First-principles data

Compound  Space group  Theory  Shear elastic modulus [GPa]  Young's modulus (Y) [GPa]
La3Mn2N6  I4/mmm  DFT (r2SCAN)  77  199